Calculated properties

HISS run on O interstitial near the amorphous HfO₂/amorphous InGa₃Zn₂O₈ interface, in a-HfO₂ 0.7 Å from interface 1, bound to 2 O at charge +2, to 2 Hf + 2 Zn at charge -2, Fermi energy at the a-InGa₃Zn₂O₈ valence-band edge, against the isolated O₂ molecule (remark: one site in one model; includes a wider rearrangement of the stack; not converged with the cell's size; not checked against measurements) finished: defect formation energy E_f for q = 0 = 0.52 eV
r2SCAN+rVV10//rev-vdW-DF2 run on SiH3SiHSiH3 adsorbed on Si-terminated TaSi2(10-12) precovered with 7.9 Br per nm², 1.53 nm² cell (remark: the same calculation in rev-vdW-DF2 missed its lab check on clean surfaces; the surface itself rearranges; an adsorbed state may be short-lived; the layer has a lower arrangement that the search missed; may include a further rebuilding of the surface) finished: E_f (vs. SiH₄(g), H₂(g)) = 0.63 eV
rev-vdW-DF2 run on Rh(CH3C(O)CHC(CH2)O)(acac)2 adsorbed on Rh(100), acac: acetylacetonate (remark: this method missed its lab check) finished: ΔE_form (ref. Rh(s), CH₄(g), H₂O(g), H₂(g)) = 12.45 eV
rev-vdW-DF2 run on cyclic surface species cyclo[C(CC)CCHCHCH] on the mixed aluminum/ruthenium-terminated RuAl(110) face (remark: this method missed its lab check) finished: E_f (vs. CH₄(g), H₂(g)) = 7.97 eV
rev-vdW-DF2 run on SiH₃* on Co/Si-terminated CoSi(100) with 1.9 EtCp/nm², 1.56 nm² surface supercell (remark: this method missed its lab check on clean surfaces) finished: E_f (vs. SiH₄(g), H₂(g)) = -1.31 eV
HISS run on O interstitial near the amorphous HfO₂/amorphous Al₂O₃ interface, 4.9 Å inward from interface 1 in amorphous Al₂O₃, bonded to 2 Al + 1 O at q = 0 and to 3 Al at q = -2, Fermi level at a-HfO₂ VBM, chemical potentials from O₂ molecules (remark: one site in one model; not converged with the cell's size; not checked against measurements) finished: defect formation energy E_f for q = 0 = 1.03 eV
PBEsol on r2SCAN geometries run on ZrC (Fm-3m), neutral Zr vacancy, rich limits set by the pure elements or spontaneous vacancies, ignoring other compounds (remark: not checked against measurements; a lower resting form isn't counted; the vacancy reconstructs) finished: E_f (Zr-rich) = 7.42 eV, E_f (C-rich) = 6.45 eV
DFT-r2SCAN run on interstitial H near the interface of nitrided SiO2 on 4H-SiC(11-20), 2.3 Å into the amorphous SiO2 from interface 1, bonded to 1 N at charge +1, bonded to 1 Si at charge -1, Fermi level at the VBM of 4H-SiC, against H2 molecules (remark: one site in one model; its depth differs with its charge; not checked against measurements) finished: defect formation energy E_f for q = +1 = -0.93 eV, defect formation energy E_f for q = -1 = 3.57 eV
HSE06 (relaxed in HSE06) run on oxygen interstitial (O_i) in amorphous Ga₂O₃, at a site where it rests at charge 0 as a peroxide ion, with O bonded to Ga at 2.14 Å, Ga at 2.16 Å, and O bonded to Ga at 1.84 Å, Fermi level at the conduction band minimum, against ½O2 (remark: a learned potential made the glass; not checked against measurements, and a related check on crystals missed; one site in one model; a lower form of another sort isn't counted) finished: E^f (q = -1) = -0.69 eV
optB88-vdW//rev-vdW-DF2 run on CH2C(O)CHCCH adsorbed on Al/Ir-terminated IrAl(110) precovered with 11.7 Al per nm², 1.02 nm² cell (remark: the same calculation in rev-vdW-DF2 missed its lab check on clean surfaces; the surface itself rearranges) finished: formation energy referenced to gas-phase CH₄, H₂O and H₂ = 3.88 eV, ΔE_ads relative to the clean surface (positive = weaker adsorption) = -1.23 eV
rev-vdW-DF2 run on atomic H on acac-precovered Mo(110) (2.3 acac/nm²), 1.75 nm² cell, acac: acetylacetonate (remark: this method missed its lab check on clean surfaces; the layer has a lower arrangement that the search missed) finished: formation energy referenced to gas-phase H₂ = -0.67 eV
HISS run on As monovacancy near the interface of HfO₂-capped, Ga-terminated GaAs(001), 4.7 Å into the GaAs from interface 1, the upper cation-terminated (001) face of GaAs against HfO2, at a site bonded to 4 Ga, Fermi level at the VBM of GaAs, against grey As (remark: one site in one model; the defect moves or rebonds away from this site; not converged with the cell's size; not checked against measurements) finished: defect formation energy E_f for q = -2 = 6.65 eV
DFT-r2SCAN run on substitutional Y on an Hf site near the amorphous HfO₂/amorphous SiO₂ interface, 0.1 Å into the amorphous HfO2 from interface 2, at a site bonded to 7 O, Fermi level at the VBM of amorphous HfO2, against hcp Y and hcp Hf (remark: one site in one model; not checked against measurements) finished: defect formation energy E_f for q = -1 = 2.01 eV
DFT-HSE06 run on near-interface As vacancy at Al₂O₃ on As-terminated In₀.₅Ga₀.₅As(001), 6.8 Å into the In0.5Ga0.5As from interface 1, the upper As-terminated (001) face of In0.5Ga0.5As against Al2O3, at a site bonded to 2 Ga + 2 In, Fermi level at the VBM of In0.5Ga0.5As, against grey As (remark: one site in one model; the defect moves or rebonds away from this site; not converged with the cell's size; not checked against measurements) finished: defect formation energy E_f for q = -3 = 5.37 eV
HISS run on near-interfacial nitrogen vacancy in the SiO₂/GaN(1-100) system, 4.4 Å into the GaN from interface 1, at a site bonded to 4 Ga, Fermi level at the VBM of GaN, against N2 molecules (remark: one site in one model; not checked against measurements) finished: defect formation energy E_f for q = +3 = -0.44 eV, defect formation energy E_f for q = +2 = 0.35 eV, defect formation energy E_f for q = +1 = 1.10 eV, defect formation energy E_f for q = 0 = 4.53 eV, defect formation energy E_f for q = -1 = 8.11 eV
HISS run on V_O near the a-Al₂O₃/bixbyite-In₂O₃(001) interface, 3.0 Å into the amorphous Al2O3 from interface 1, at a site bonded to 3 Al, Fermi level at the VBM of bixbyite In2O3, against O2 molecules (remark: one site in one model; not converged with the cell's size; a lower structure may be missing; not checked against measurements) finished: defect formation energy E_f for q = +2 = -2.87 eV